Simulation summary

compound, space group, system, functional, remark, result
SrVFeP2, I-4m2, -, PBEsol, -, elastic stiffness coefficient c13 60.40 GPa; elastic stiffness coefficient c33 94.47 GPa; elastic stiffness coefficient c44 43.07 GPa; highest spin magnetic moment among all atomic sites 1.351 μ_B; ν (Hill average) 0.318; longitudinal acoustic velocity (polycrystalline average) 4.908 km/s
Co2Mg3Y, "P6/mmm, no. 191", -, PBEsol, -, elastic stiffness coefficient c13 48.41 GPa; elastic stiffness coefficient c33 127.9 GPa; elastic stiffness coefficient c44 46.69 GPa; highest spin magnetic moment among all atomic sites 0.829 μ_B; ν (Hill average) 0.284; longitudinal acoustic velocity (polycrystalline average) 5.284 km/s
Bi2S2Se, "R-3m, no. 166", -, r2SCAN+D3(BJ), -, elastic stiffness coefficient c13 19.23 GPa; elastic stiffness coefficient c33 36.41 GPa; elastic stiffness coefficient c44 18.24 GPa; ν (Hill average) 0.250
FePdS2, "P-6m2, no. 187", in the unit cell of VPdS2, HSE06, -, elastic stiffness coefficient c13 66.97 GPa; elastic stiffness coefficient c33 376.9 GPa; elastic stiffness coefficient c44 23.37 GPa; highest spin magnetic moment among all atomic sites 2.986 μ_B; ν (Hill average) 0.323; longitudinal acoustic velocity (polycrystalline average) 4.991 km/s
CrGaIr, "P3m1, no. 156", -, r2SCAN, -, elastic stiffness coefficient c13 93.13 GPa; elastic stiffness coefficient c33 328.1 GPa; elastic stiffness coefficient c44 60.95 GPa; highest spin magnetic moment among all atomic sites 3.291 μ_B; ν (Hill average) 0.354; longitudinal acoustic velocity (polycrystalline average) 4.611 km/s
Co4RhNi, P-6m2, -, LDA, -, elastic stiffness coefficient c13 151.5 GPa; elastic stiffness coefficient c33 479.5 GPa; elastic stiffness coefficient c44 108.4 GPa; highest spin magnetic moment among all atomic sites 1.615 μ_B; magnetocrystalline anisotropy energy (positive for an easy axis) 0.040 meV atom⁻¹; magnetocrystalline anisotropy energy per unit volume (positive values favor an easy axis) 0.601 MJ/m³
Cu4Sc3, "I4/mmm, no. 139", -, PBEsol, -, elastic stiffness coefficient c13 73.73 GPa; elastic stiffness coefficient c33 115.4 GPa; elastic stiffness coefficient c44 56.20 GPa; highest spin magnetic moment among all atomic sites 0.197 μ_B; ν (Hill average) 0.312; longitudinal acoustic velocity (polycrystalline average) 5.008 km/s
AgFPbSe, "P4/nmm, no. 129", -, vdW-DF3-opt1, -, elastic stiffness coefficient c13 53.51 GPa; elastic stiffness coefficient c33 72.03 GPa; elastic stiffness coefficient c44 28.97 GPa; ν (Hill average) 0.335; longitudinal acoustic velocity (polycrystalline average) 3.368 km/s; polycrystalline transverse sound velocity 1.678 km/s
Nb2Mn, I4/mmm, -, PBEsol, -, elastic stiffness coefficient c13 158.0 GPa; elastic stiffness coefficient c33 311.5 GPa; elastic stiffness coefficient c44 65.67 GPa; ν (Hill average) 0.353; longitudinal acoustic velocity (polycrystalline average) 5.953 km/s; polycrystalline transverse sound velocity 2.837 km/s
BeHgMgS3, "P3m1, no. 156", -, PBEsol, -, elastic stiffness coefficient c13 47.78 GPa; elastic stiffness coefficient c33 132.2 GPa; elastic stiffness coefficient c44 18.19 GPa; ν (Hill average) 0.361; longitudinal acoustic velocity (polycrystalline average) 4.548 km/s; polycrystalline transverse sound velocity 2.121 km/s
Ba2F2Fe2OSe2, "I4/mmm, no. 139", -, PBEsol, -, elastic stiffness coefficient c13 45.86 GPa; elastic stiffness coefficient c33 77.57 GPa; elastic stiffness coefficient c44 39.94 GPa; highest spin magnetic moment among all atomic sites 3.289 μ_B; ν (Hill average) 0.284; longitudinal acoustic velocity (polycrystalline average) 4.356 km/s
Ag4BiNi4, "I4/mmm, no. 139", -, PBEsol, -, elastic stiffness coefficient c13 112.8 GPa; elastic stiffness coefficient c33 187.4 GPa; elastic stiffness coefficient c44 47.47 GPa; highest spin magnetic moment among all atomic sites 0.043 μ_B; ν (Hill average) 0.369; longitudinal acoustic velocity (polycrystalline average) 4.127 km/s
AsInMgSe, "R3m, no. 160", -, r2SCAN, -, elastic stiffness coefficient c13 30.51 GPa; elastic stiffness coefficient c33 89.12 GPa; elastic stiffness coefficient c44 18.08 GPa; ν (Hill average) 0.313; longitudinal acoustic velocity (polycrystalline average) 4.337 km/s; polycrystalline transverse sound velocity 2.261 km/s
Ba4CaO5, "I4/m, no. 87", -, PBEsol, -, elastic stiffness coefficient c13 47.81 GPa; elastic stiffness coefficient c33 133.2 GPa; elastic stiffness coefficient c44 36.52 GPa; ν (Hill average) 0.283; longitudinal acoustic velocity (polycrystalline average) 4.766 km/s; polycrystalline transverse sound velocity 2.621 km/s
Al2GaZr, "P4/mmm, no. 123", -, vdW-DF2, -, elastic stiffness coefficient c13 58.32 GPa; elastic stiffness coefficient c33 108.9 GPa; elastic stiffness coefficient c44 39.36 GPa; ν (Hill average) 0.301; longitudinal acoustic velocity (polycrystalline average) 5.153 km/s; polycrystalline transverse sound velocity 2.751 km/s
La2PdCu, P4/mmm, -, PBEsol, -, elastic stiffness coefficient c13 55.13 GPa; elastic stiffness coefficient c33 80.23 GPa; elastic stiffness coefficient c44 13.23 GPa; ν (Hill average) 0.397; longitudinal acoustic velocity (polycrystalline average) 3.268 km/s; polycrystalline transverse sound velocity 1.349 km/s
AlSr3, "P4/mmm, no. 123", -, PBEsol, -, elastic stiffness coefficient c13 14.21 GPa; elastic stiffness coefficient c33 23.33 GPa; elastic stiffness coefficient c44 14.13 GPa; longitudinal acoustic velocity (polycrystalline average) 3.364 km/s; polycrystalline transverse sound velocity 1.963 km/s; Debye temperature from elastic constants 189.0 K
CoMo2Rh, "P4/mmm, no. 123", -, PBEsol, -, elastic stiffness coefficient c13 202.3 GPa; elastic stiffness coefficient c33 466.7 GPa; elastic stiffness coefficient c44 189.6 GPa; ν (Hill average) 0.284; longitudinal acoustic velocity (polycrystalline average) 6.638 km/s; polycrystalline transverse sound velocity 3.643 km/s
CGaMnNb, "P-6m2, no. 187", -, PBEsol, -, elastic stiffness coefficient c13 144.6 GPa; elastic stiffness coefficient c33 275.1 GPa; elastic stiffness coefficient c44 117.0 GPa; highest spin magnetic moment among all atomic sites 0.866 μ_B; ν (Hill average) 0.288; longitudinal acoustic velocity (polycrystalline average) 6.377 km/s
Fe2Ga2O5, "P-3m1, no. 164", -, rVV10, -, elastic stiffness coefficient c13 63.76 GPa; elastic stiffness coefficient c33 103.3 GPa; elastic stiffness coefficient c44 41.03 GPa; highest spin magnetic moment among all atomic sites 3.601 μ_B; ν (Hill average) 0.314
Mg2S4Sn, "P-3m1, no. 164", -, PBEsol, -, elastic stiffness coefficient c13 30.41 GPa; elastic stiffness coefficient c33 131.7 GPa; elastic stiffness coefficient c44 21.20 GPa; ν (Hill average) 0.302; longitudinal acoustic velocity (polycrystalline average) 5.090 km/s; polycrystalline transverse sound velocity 2.709 km/s
AuLa2LiO2S2, "P-4m2, no. 115", -, PBEsol, -, elastic stiffness coefficient c13 57.15 GPa; elastic stiffness coefficient c33 103.3 GPa; elastic stiffness coefficient c44 29.06 GPa; ν (Hill average) 0.304; longitudinal acoustic velocity (polycrystalline average) 4.370 km/s; polycrystalline transverse sound velocity 2.317 km/s
CsPdRbSi2, "P3m1, no. 156", -, LDA, -, elastic stiffness coefficient c13 3.55 GPa; elastic stiffness coefficient c33 174.1 GPa; elastic stiffness coefficient c44 1.28 GPa; ν (Hill average) 0.332
TlRhSe2, R-3m, -, PBEsol, -, elastic stiffness coefficient c13 48.30 GPa; elastic stiffness coefficient c33 62.74 GPa; elastic stiffness coefficient c44 19.53 GPa; ν (Hill average) 0.348; longitudinal acoustic velocity (polycrystalline average) 3.179 km/s; polycrystalline transverse sound velocity 1.534 km/s
S2Sc2Se, "R-3m, no. 166", -, r2SCAN+D3(BJ), -, elastic stiffness coefficient c13 13.31 GPa; elastic stiffness coefficient c33 48.49 GPa; elastic stiffness coefficient c44 9.87 GPa; ν (Hill average) 0.264
MgAl2S4, R-3m, -, r2SCAN+D3(BJ), -, elastic stiffness coefficient c13 14.03 GPa; elastic stiffness coefficient c33 49.15 GPa; elastic stiffness coefficient c44 13.48 GPa; ν (Hill average) 0.261
VMnGa, I4mm, -, PBEsol, -, elastic stiffness coefficient c13 143.9 GPa; elastic stiffness coefficient c33 285.5 GPa; elastic stiffness coefficient c44 93.69 GPa; ν (Hill average) 0.297; longitudinal acoustic velocity (polycrystalline average) 6.421 km/s; polycrystalline transverse sound velocity 3.448 km/s
Ti3CrTe6, R-3, -, PBEsol, -, elastic stiffness coefficient c13 33.56 GPa; elastic stiffness coefficient c33 81.85 GPa; elastic stiffness coefficient c44 61.85 GPa; highest spin magnetic moment among all atomic sites 2.685 μ_B; ν (Hill average) 0.181; longitudinal acoustic velocity (polycrystalline average) 4.043 km/s
Au3NbSeTe3, R3m, -, PBEsol, -, elastic stiffness coefficient c13 21.92 GPa; elastic stiffness coefficient c33 57.54 GPa; elastic stiffness coefficient c44 20.49 GPa; ν (Hill average) 0.266; longitudinal acoustic velocity (polycrystalline average) 2.657 km/s; polycrystalline transverse sound velocity 1.501 km/s
Fe3Mn2Pt5, "P4/mmm, no. 123", -, PBEsol, not the ground state, elastic stiffness coefficient c13 168.3 GPa; elastic stiffness coefficient c33 312.2 GPa; elastic stiffness coefficient c44 115.3 GPa; highest spin magnetic moment among all atomic sites 3.632 μ_B; ν (Hill average) 0.303; longitudinal acoustic velocity (polycrystalline average) 4.702 km/s
LiBSe2, I-42d, -, PBEsol, -, elastic stiffness coefficient c13 48.14 GPa; elastic stiffness coefficient c33 64.61 GPa; elastic stiffness coefficient c44 43.34 GPa; median ħω of optical transitions 5.754 eV; ν (Hill average) 0.296; longitudinal acoustic velocity (polycrystalline average) 4.763 km/s
Co2MgPb, "P4/mmm, no. 123", -, PBEsol, -, elastic stiffness coefficient c13 107.7 GPa; elastic stiffness coefficient c33 176.0 GPa; elastic stiffness coefficient c44 78.48 GPa; ν (Hill average) 0.288; longitudinal acoustic velocity (polycrystalline average) 4.614 km/s; polycrystalline transverse sound velocity 2.515 km/s